{"formula": "InGa5Al2As8", "sg": "C2", "case": "at 1.5 GPa", "xc": "hybrid DFT (HSE06)", "distance from Ga to its farthest first-shell neighbor [Å]": 2.470, "volumetric change [%]": -2.001}